Calculated properties

Compound; Case; Functional; Remark; Result
amorphous In-Ga-Zn oxide (In:Ga:Zn = 1:3:6); "O atom (neighbours Ga at 1.80 Å (which has 4 O), Zn at 1.91 Å (4 O), Zn at 1.92 Å (5 O); 3.78 Å from the defect) at an O vacancy (charge 0; the missing O was bonded to 2 Ga and 1 Zn; nearest metals Ga at 1.0 Å, Ga at 2.0 Å, Zn at 2.4 Å, Zn at 3.1 Å and Zn at 3.6 Å)"; LAK on r2SCAN geometries; "such values missed their lab check; a learned potential made the glass"; "¹⁷O QCC (C_Q) 4.55 MHz; quadrupole asymmetry parameter η 0.64"
a-InGaZnO (In:Ga:Zn = 10:1:1); "O atom (bonded to 3 In; 2.80 Å from the defect) at an O vacancy holding one H (charge +1; as H on metal; the missing O was bonded to 4 In; nearest metals In at 2.1 Å, In at 2.1 Å, In at 2.5 Å, In at 2.9 Å and Zn at 3.7 Å)"; HSE06 on r2SCAN geometries; "such values missed their lab check; a learned potential made the glass; the sign means little, as η is near 1"; ¹⁷O QCC (C_Q) 3.28 MHz